Q: What does HSE06 hybrid DFT give for Y2InC (space group P63/mmc)?
A: The elastic constant C33 is 161.5 GPa, the elastic constant C44 is 37.50 GPa, the νH is 0.225, the longitudinal wave speed cL in a polycrystal is 5.011 km s⁻¹, the polycrystalline shear wave velocity is 2.985 km s⁻¹ and the θD from the mean sound velocity is 345.9 K.